Q: What does PBEsol give for MgCdS2 [P3m1]?
A: The Hill-averaged shear modulus GH is 17.26 GPa, the modulus of elasticity (Hill average) is 47.24 GPa, the elastic stiffness constant C11 is 84.76 GPa, the elastic stiffness constant C12 is 51.36 GPa and the elastic stiffness constant C13 is 44.56 GPa.

Q: What does r2SCAN give for Nb2TaWC4 [P4/mmm, #123]?
A: The K0 is 336 GPa.

Task: estimate the PBEsol result for B2 RuGa [Pm-3m] (at 4.5 GPa).
Answer: density of electronic states g(E) within roughly 0.2 eV on either side of the Fermi level 0.862 states/eV per atom, mean Fermi velocity ⟨vF⟩ 4.926 10⁵ m/s, ħω_p (directional average) 7.643 eV and direction-averaged ρλ 5.646 10⁻¹⁶ Ω m²

Q: What does PBEsol give for antiperovskite Sc3InC [Pm-3m] (remark: without LO-TO splitting)?
A: The ω_max(Γ) is 451 cm⁻¹.

Task: estimate the HSE06 result for AlAs (at 2 GPa).
Answer: theoretical minimum direct band gap 3.095 eV
As measured, AlAs (zincblende, F-43m) at ambient pressure has a smallest direct gap of 3.0 eV.

Task: estimate the PBE result for cubic TiC (-1.2% biaxial strain in the (001) plane).
Answer: density of electronic states g(E) within roughly 0.2 eV on either side of the Fermi level 0.148 states/eV per atom, E_strain 5.454 meV per atom and mean in-plane normal stress in the tension-positive convention -7.365 GPa

Task: estimate the PBE result for MoW2Ta [Pmmm, #47].
Answer: density of electronic states g(E) within roughly 0.2 eV on either side of the Fermi level 0.406 states/eV per atom and mean Fermi velocity ⟨vF⟩ 7.400 10⁵ m/s

Q: What does PBE0@PBE give for AlN (at 3 GPa)?
A: The theoretical energy gap is 6.31 eV.
Experimentally, AlN (wurtzite, P63mc) at ambient pressure has a band gap of 6.3 eV (298 K).

Q: What does PBEsol give for NaNCS [R3m, #160] (remark: without LO-TO splitting)?
A: The ω_max(Γ) is 2071 cm⁻¹.

Q: What does r2SCAN give for zinc-blende ZnO (-1.2% uniaxial strain along [110])?
A: The average electron effective mass is 0.18 m0.
Measurements on unstrained ZnO (P63mc) find an electron mass of 0.29 m_e.

Task: estimate the PBEsol result for ordered Mg0.5Zn0.5Se [R3m, #160].
Answer: elastic stiffness constant C13 35.93 GPa, elastic stiffness constant C33 97.29 GPa, elastic stiffness constant C44 15.92 GPa, Poisson's ratio (Voigt–Reuss–Hill average) 0.339, isotropic aggregate VP 4.395 km s⁻¹ and polycrystalline transverse sound velocity 2.168 km s⁻¹

Task: estimate the LDA result for 3C-SiC [F-43m, #216].
Answer: formation energy per atom -0.27 eV per atom
In the lab, SiC (F-43m) shows a formation enthalpy of -65.3 kJ/mol (β, cubic, 298 K).